MgMn4O8 [P-1] by r2SCAN+U → Λ50 (r2SCAN+U phonon BTE, 300 K) 34.2 nm, 4-phonon to total scattering rate ratio τ_4ph⁻¹/τ_tot⁻¹ for heat-carrying modes (phonon BTE, r2SCAN+U, 300 K) 3.0 %